Calculated properties

Q: What does HSE06 give for La on Hf's site next to Y on Hf's site in HfO2 (Pca21) (charge -1, spin 1/2, about C1 symmetry, nucleus: Hf with 7 O at 2.04 to 2.23 Å, 3.02 Å from the atom with the most spin) (remark: this charge is never the stable one; the electron may be partly the host's own; the isotropic part lacks core polarization)?
A: The ¹⁷⁷Hf A-tensor eigenvalue of smallest magnitude is -6.11 MHz, the ¹⁷⁷Hf principal hyperfine coupling constant (middle by magnitude) is -6.37 MHz and the ¹⁷⁷Hf principal hyperfine coupling constant (largest in magnitude) is -7.06 MHz.